Computed values

DFT-PBEsol run on Hf4NiP (space group P4/mcc), (101) surface, 4.0 Å film finished: electronic DOS in a window of about ±0.2 eV centered on the Fermi energy = 0.940 states/eV per atom
DFT-PBEsol run on Mg3La (space group Fm-3m), (110) surface, 7.9 Å film finished: electronic DOS in a window of about ±0.2 eV centered on the Fermi energy = 0.840 states/eV per atom
DFT-PBEsol run on rock-salt ScN (space group Fm-3m), (110) slab, 4.7 Å thick layer finished: electronic DOS in a window of about ±0.2 eV centered on the Fermi energy = 0.286 states/eV per atom
DFT-PBE run on L12 Pd3Fe, (111) slab, 8.8 Å thick layer finished: electronic DOS in a window of about ±0.2 eV centered on the Fermi energy = 0.793 states/eV per atom, degree of spin polarisation around E_F = -45.84 %, maximum local spin moment = 3.210 Bohr magnetons
DFT-PBE run on MoRuN2 (space group P6_3/mmc), (11-20) slab, 7.2 Å thick layer finished: electronic DOS in a window of about ±0.2 eV centered on the Fermi energy = 0.576 states/eV per atom
DFT-PBEsol run on HfWC, (11-20) film, about 8 Å thick finished: electronic DOS in a window of about ±0.2 eV centered on the Fermi energy = 0.698 states/eV per atom
DFT-PBEsol run on PtCoOSe (space group R3m), (11-20) slab, 9.2 Å thick layer finished: electronic DOS in a window of about ±0.2 eV centered on the Fermi energy = 0.803 states/eV per atom
DFT-PBE run on hexagonal MoP, (11-20) slab, 4.8 Å thick layer (remark: doubtful) finished: electronic DOS in a window of about ±0.2 eV centered on the Fermi energy = 0.404 states/eV per atom
DFT-r2SCAN run on TaWMo2 (space group Cmm2), (010) slab, 9.1 Å thick layer finished: electronic DOS in a window of about ±0.2 eV centered on the Fermi energy = 0.708 states/eV per atom
DFT-PBE run on NbW2Si6 (space group C2/m), (001) slab, 9.0 Å thick layer finished: electronic DOS in a window of about ±0.2 eV centered on the Fermi energy = 0.519 states/eV per atom
DFT (LDA) run on ordered NiGe0.5Si0.5 (space group P2_1/m) finished: electronic DOS in a window of about ±0.2 eV centered on the Fermi energy = 0.266 states/eV per atom
DFT-r2SCAN run on beta-Nb2N (space group P-31m) finished: electronic DOS in a window of about ±0.2 eV centered on the Fermi energy = 0.364 states/eV per atom